First-principles data

B3-type AlN with B at 6.25% cation-site occupancy (stress-free, one quasi-random Al45B3N48 cell) was studied in PBEsol (remark: not checked against measurements), where its total energy relative to the wurtzite structure equals 42.5 meV per formula unit.
Within HSE06 on r2SCAN+rVV10 geometries, B3-type GaN with Yb at 8.33% cation-site occupancy (stress-free, one quasi-random Ga44Yb4N48 cell) (remark: not checked against measurements) is found to have a total energy relative to the wurtzite structure of 30.3 meV per formula unit.